MoPt2Si3 [No. 26], -2.25% uniaxial strain along [001]
functional: DFT (PBE)
computed band gap: 0.0 eV